Compound & Space group & System & Theory & Remark & Result \\
\hline
wurtzite GaN & P63mc & Rh on Ga's site, charge +1, spin 1/2, about C1 symmetry, nucleus: N with 3 Ga at 1.94 to 1.99 Å and 1 Rh at 1.98 Å, 1.98 Å from the atom with the most spin & r²SCAN on HSE06 geometries & in a test radical the isotropic part was over 25% off the all-electron value & ¹⁴N isotropic hyperfine coupling constant 20.3 MHz; dipolar hyperfine coupling T of ¹⁴N (A∥ = A_iso + 2T) 7.35 MHz \\
m-ZrO2 & - & nitrogen–nitrogen complex (N_O–N_O), charge +2, spin 1, on the O site with 3 Zr at a mean 2.09 Å and the O site with 3 Zr at a mean 2.09 Å, about C1 symmetry, nucleus: Zr with 6 O at 2.08 to 2.26 Å and 1 N at 2.29 Å, 3.04 Å from the atom with the most spin & HSE06 hybrid DFT & the ground state is unsure; the isotropic part lacks core polarization & ⁹¹Zr anisotropic hyperfine coupling constant b (A∥ = a + 2b) -3.26 MHz \\
TaN & P-62m, #189 & vacancy-mediated migration of indium, on Ta's site, paired with a vacancy of Ta & RPBE on r²SCAN geometries & not checked against measurements; may not be converged with the cell's size & E_b(solute–vacancy), with E_b > 0 for attraction -0.25 eV \\
Si2CN4 & Aea2, #41 & rhodium-on-silicon substitution (Rh_Si) & r2SCAN meta-GGA & - & net atomic charge of Rh from Bader analysis, defect charge state +2 1.40 e; net atomic charge of Rh from Bader analysis, defect charge state +1 1.35 e; net atomic charge of Rh from Bader analysis, defect charge state 0 1.26 e; net atomic charge of Rh from Bader analysis, defect charge state -1 1.11 e; net atomic charge of Rh from Bader analysis, defect charge state -3 0.61 e; net atomic charge of Rh from Bader analysis, defect charge state -4 0.57 e \\
hexagonal La2O3 & - & vacancy–yttrium complex (V_O–Y_La), in its lowest form at each charge & r2SCAN meta-GGA & not checked against measurements & V_rel (q = 0) -0.3 Å³; slope of the defect formation energy versus biaxial strain in the (001) plane (tensile positive) for charge state 0 19 meV/%; minimum ∂E_form/∂ε over orientations, uniaxial tension along [100] with lateral relaxation, charge state 0 2 meV/%; strain derivative of the defect formation energy for uniaxial stress along [100] (tensile strain positive), charge state 0, maximum over defect orientations 7 meV/% \\
alpha-Al2O3 & R-3c & Ru on Al's site, charge 0, spin 1/2, about C3 symmetry, nucleus: Al with 6 O at 1.84 to 2.02 Å, 2.67 Å from the atom with the most spin & HSE06 hybrid DFT & the isotropic part lacks core polarization & smallest-magnitude principal value of the ²⁷Al hyperfine tensor 0.87 MHz; intermediate-magnitude principal value of the ²⁷Al hyperfine tensor 0.87 MHz; aluminum-27 A-tensor principal value with the largest magnitude 3.53 MHz \\
solid Ti(C4H10Se)2Cl4 (C4H10Se has SMILES CC[Se]CC) & - & molecular crystal, space group P21/c, 4 formula units per primitive cell & PBE0-D4//rev-vdW-DF2 & the same calculation in rev-vdW-DF2 missed its lab check on differences between like compounds & enthalpy change on sublimation at 298 K 116.2 kJ mol⁻¹ \\
Ce-doped monoclinic ZrO2 (P21/c) with 12.5% of cation sites substituted & - & clamped to the polar phase's (001) plane at -2% biaxial strain, in its own lowest orientation, one quasi-random Zr28Ce4O64 cell & DFT (PBEsol) & not checked against measurements; the monoclinic phase is strongly distorted & energy referenced to the polar Pca21 film -16.3 meV per formula unit \\
GaAs & - & tin–arsenic complex (Sn_Ga–As_Ga), charge 0, spin 1/2, about Cs symmetry, nucleus: As with 3 Ga at 2.43 to 2.45 Å and 1 As at 2.51 Å, 2.51 Å from the atom with the most spin, mean of 2 alike & PBEsol on HSE06 geometries & - & ⁷⁵As nuclear quadrupole coupling constant 53.6 MHz; net unpaired spin inside the atomic Voronoi polyhedron 0.072 electrons \\
TaC & Fm-3m, #225 & suspended (100)-oriented film, 0.89 nm in thickness,, 4 atomic layers, 300 K, current along [011] & PBEsol + non-self-consistent spin-orbit coupling on rescaled r²SCAN geometries & not checked against measurements & ballistic conductance per unit width at E − E_F = -0.2 eV 10.3 G₀/nm; ballistic conductance per unit width at E − E_F = -0.1 eV 11.2 G₀/nm; ballistic conductance per unit width at E − E_F = +0.1 eV 11.7 G₀/nm; ballistic conductance per unit width at E − E_F = +0.2 eV 11.9 G₀/nm \\
Ge(100)(2×1)-H (one H atop each dimer atom) with 6.3 F per nm² substituted for H & - & removal of one surface atom as GeF4(g), 1.28 nm² cell & rev-vdW-DF2//r²SCAN+rVV10 & not checked against measurements; an upper bound & energy of removal at the most favourable site found, using surface ligands where any are needed 2.97 eV \\
cleavage of SiF3-SiH2PH2 at its Si-Si bond by HF2⁻ in water, as a cluster model for phosphorus-doped silicon & - & 3 further explicit waters, etchant at 1 mol/L, associative path & ωB97M-V/SMD//B3LYP-D4 & this method missed its lab check & free energy of intermediate 1 (adduct) at 25 °C with respect to the separated reactants -17.5 kJ mol⁻¹; Gibbs energy change from the separated reactants to transition state 2 (formation of the Si–F bond accompanied by hydrogen transfer) at 25 °C 3.0 kJ mol⁻¹; relative Gibbs energy of the adduct INT2 (25 °C, separated reactants as zero) -8.3 kJ mol⁻¹; ΔG of the third saddle point relative to separated reactants, breaking of the Si-Si bond, 25 °C 37.3 kJ mol⁻¹; free-energy change for forming the third intermediate (cleaved bond, new group at the reaction centre) from the separated reactants at 25 °C 20.9 kJ mol⁻¹; ΔG of the product complex vs. separated reactants (25 °C) -155.5 kJ mol⁻¹ \\